Computed values

r2SCAN+rVV10 run on β-Si3N4(0001) surface with 6.0 NH2/nm² and 6.0 NH/nm², reaction N-H* + B2H6 → N-B2H5* + H2 (first ligand exchange), 1.50 nm² cell (remark: other bonds change too; the saddle covers only a later part of the step) finished: q_Bader of the reacting B atom at the TS = 2.02 e